First-principles data

AlAs2B (R3m), at p = 10 GPa | PBEsol (remark: without LO-TO splitting) | highest optical phonon frequency at Γ: 702 cm-1
AsNiSc2 (Amm2), -1% (001) biaxial strain | PBEsol | calculated energy band gap: 0.00 eV
AuRhZr2 (P4/mmm) | MS-PBEl | V/N: 18.5 Å³ per atom
AlCa2O6Ta (Fm-3m) | BLYP | m_e*: 0.78 m₀
BiF5Na2O (I4mm) | PBEsol | minimum optical phonon frequency ω_min at the Γ point (imaginary modes negative): -97.13 cm-1 | ε_∞ (isotropic average): 2.233 | orientationally averaged refractive index in the long-wavelength limit: 1.494
ordered HgSe0.5Te0.5 (P3m1) | r2SCAN | ρ_calc: 7.757 g/cm^3 | mean nearest-neighbour (NN) spacing: 2.737 Å | unit-cell edge length a: 4.511 Å | unit-cell edge length c: 14.77 Å | average distance from the Hg site to its 4 nearest neighbors: 2.766 Å
ordered PbS0.75Se0.25 (C2/m) | PBEsol (remark: doubtful) | hole eff. mass (directional harmonic avg.): 0.116 m₀
YAgO2 (P63/mmc) | r2SCAN | static dielectric constant κ: 9.9
HgMg2Se4Zn (R3m) | r2SCAN | m_e*: 0.12 m₀
Ba2IBr3 (P-4m2) | r2SCAN+D3(BJ) | calculated E_g^dir: 4.590 eV
beryllium monoxide (P4_2/mnm), under uniaxial strain of +1% in the [110] direction | HSE06 (remark: without LO-TO splitting) | highest optical phonon frequency at Γ: 997 cm-1 [expt.: unstrained BeO (bromellite, P63mc): highest zone-centre phonon = 1097 cm⁻¹ (Raman)]
Cr6S (P-31m) | HSE06 | electronic DOS in a window of about ±0.2 eV centered on the Fermi energy: 0.394 states/eV per atom | isotropic shear modulus μ (Hill approximation): 46.76 GPa | Hill-averaged Young's modulus: 131.7 GPa | c11: 312.6 GPa | c12: 222.9 GPa | c13: 199.5 GPa
AuCuTi (I4mm) | MACE-MPA-0 (machine-learned potential) | minimum optical phonon frequency ω_min at the Γ point (imaginary modes negative): 151.8 cm-1
NbReSSe3 (P3m1) | rVV10 | net magnetic moment μ: 0.04 Bohr magnetons per atom
O8Si2TiZr (Immm) | PBEsol (remark: without LO-TO splitting) | highest optical phonon frequency at Γ: 858 cm-1
Hf2ZrRh (P4/mmm), +0.8% uniaxial strain along [110] | HSE06 | minimum optical phonon frequency ω_min at the Γ point (imaginary modes negative): 76.17 cm-1
Hg2SSe4Zn3 (R3m) | SCAN+rVV10 (remark: doubtful: it includes the strain energy of another functional's geometry) | E_f: -0.52 eV/atom
ZrHf2S2Se4 (P3m1) | rVV10 (remark: without LO-TO splitting) | highest optical phonon frequency at Γ: 305 cm-1
SSe2TeZn4 (Pmm2) | PBEsol | m_e*: 0.10 m₀
Cl4GaHg (P-1) | r2SCAN+D3(BJ) | minimum optical phonon frequency ω_min at the Γ point (imaginary modes negative): 27.90 cm-1
2H-WTe2 (P63/mmc), +2% uniaxial strain along [0001] | r2SCAN+rVV10 | unit-cell edge length a: 3.541 Å | unit-cell edge length c: 14.53 Å | ρ_calc: 9.242 g/cm^3 | mean nearest-neighbour (NN) spacing: 2.727 Å | shortest Te–X distance (X in the first shell): 2.727 Å | maximum first-shell bond length around tellurium: 2.727 Å [expt.: unstrained WTe2 (Pmn21): density = 9.43 g/cm³]
NbWMoO9 (P3m1) | HSE06 | E_f: -1.97 eV/atom
S2Se6Te2Ti5 (P3m1), -1% (0001) biaxial strain | r2SCAN+rVV10 | perpendicular strain ε_⊥ along the (0001) normal: 0.600 %
SnTi2 (I4/mmm), +3.6% [001]/[100] shear strain | PET-OMAD-S (machine-learned potential) (remark: without LO-TO splitting) | highest optical phonon frequency at Γ: 270 cm-1
CrO8Sn2Ti (Immm) | PBEsol | V/N: 11.0 Å³ per atom
AlGaN3Sc (I4mm), under uniaxial strain of +0.8% in the [001] direction | vdW-DF-C09 | total energy per atom referenced to zero strain: 0.533 meV atom⁻¹ | applied uniaxial stress (σ > 0 for tension): 2.169 GPa
Ag2CdVTe4 (I-42m), -0.5% uniaxial strain along [001] | PBEsol | V/N: 30.5 Å³ per atom
AlSeSi (R-3m), constrained to the AlSiS lattice | HSEsol | calculated energy band gap: 1.40 eV
AsIn4N2P (Pm), +6.75% [010]/[001] shear strain | HSE06 | electronic DOS in a window of about ±0.2 eV centered on the Fermi energy: 0.085 states/eV per atom | total energy per atom referenced to zero strain: 9.638 meV atom⁻¹ | shearing stress: 2.321 GPa
Hf2PtS4Se2 (P3m1) | TASK | m_e*: 0.58 m₀
Cl2PtS2 (C2/m) | HSE06+D3 (remark: without LO-TO splitting) | highest optical phonon frequency at Γ: 488 cm-1
MgPdZn2 (I4/mmm) | PET-MAD-S 1.6 (machine-learned potential) | bulk modulus B_0: 92 GPa